{"compound": "HfRhGa", "space_group": "No. 189", "method": "r2SCAN, for the best-conducting or the mean polarisation", "remark": "above a zero of ε1 at 1.49 eV that is too damped to count", "energy ħω_pl of the lowest plasma resonance (highest-conductivity or mean polarisation) [eV]": 17.65}
{"compound": "LiScSi", "space_group": "No. 189", "method": "r2SCAN, for the best-conducting or the mean polarisation", "energy ħω_pl of the lowest plasma resonance (highest-conductivity or mean polarisation) [eV]": 15.17}